PBE0-D3(BJ) on r2SCAN+rVV10 geometries run on amorphous TiSi2O6, reaction Ti-O + NH3 → Ti-NH2 + H-O of one molecule with one Ti-O bond, at the bond with the lowest transition state found (remark: barely checked against measurements; a learned potential made the glass; probably about 0.2 eV too low, to judge by coupled cluster on molecules; the search is unsure in glasses with a metal; a higher saddle may lie on the way) finished: E_act with respect to the molecule's most favorable state next to the bond = 1.00 eV